First-principles data

ScRuCuAl in Pmmm by r2SCAN -> field gradient Vzz (Sc) -2.68 ×10²¹ V/m², field gradient's asymmetry (Sc) 0.41, quadrupole coupling size (Sc) 14.3 MHz, highest NQR line (Sc) 3.00 MHz, field gradient Vzz (Ru) 13.7 ×10²¹ V/m², field gradient's asymmetry (Ru) 0.04
CaMnSnBr6 in #163 by r2SCAN+U+rVV10 -> volume 31 Å³ per atom